Computed values

amorphous Co50W50 (melt-quenched, begun with parallel moments) was studied in PBEsol (remark: a learned potential made the glass), where its typical distance from Co to the nearest Co equals 2.35 Å, its typical distance from Co to the nearest W equals 2.42 Å and its typical distance from W to the nearest W equals 2.63 Å.